First-principles data

TiWRh2 (P4/mmm), (110) surface, 7.9 Å film by rev-vdW-DF2 (remark: doubtful: it includes the strain energy of another functional's geometry) → γ_surf 2.80 J/m2
(1 1 0) chalcopyrite MgSnAs2 surface (I-42d, tetragonal), 4.3 Å film by LDA (remark: doubtful: it includes the strain energy of another functional's geometry) → γ_surf 0.61 J/m2
(0 1 0) TiMo surface (Cmmm, orthorhombic), 11.7 Å film by PBE+D2 (remark: doubtful: it includes the strain energy of another functional's geometry) → γ_surf 2.74 J/m2
(0001) Nb3Te4 surface (P6_3/m, hexagonal), 3.7 Å film by r²SCAN (remark: doubtful: it includes the strain energy of another functional's geometry) → γ_surf 0.43 J/m2
YNiSi3 (Cmmm), (100) surface, 3.9 Å film by PBEsol → γ_surf 1.70 J/m2
tantalum tetratelluride (TaTe4) (P4/mcc, tetragonal), (1 1 0) slab, 13.8 Å film by PET-OMat-S (machine-learned potential) → γ_surf 0.14 J/m2
(11-20) ordered Cd0.5Zn0.5Te surface (P3m1, trigonal), 6.8 Å film by PET-OMAD-S (machine-learned potential) → γ_surf 0.24 J/m2
cesium oxide (Cs2O) (R-3m, rhombohedral), (11-20) slab, 10.7 Å film by PET-OMAD-S (machine-learned potential) → γ_surf 0.17 J/m2
(0 0 1) W2MoSi6 surface (C222, orthorhombic), 19.9 Å film by PET-MAD-S 1.6 (machine-learned potential) → γ_surf 1.87 J/m2
(0 1 0) SnGeSb2Te5 surface (Cm, monoclinic), 12.2 Å film by MACE-MPA-0 (machine-learned potential) → γ_surf 0.08 J/m2
(0001) Ni3Sn surface (P6_3/mmc, hexagonal), 4.3 Å film by PET-MAD-S 1.6 (machine-learned potential) → γ_surf 1.57 J/m2
(11-20) rhombohedral lithium niobate surface (R3c, rhombohedral), 7.8 Å film by r²SCAN (remark: doubtful: it includes the strain energy of another functional's geometry) → γ_surf 1.29 J/m2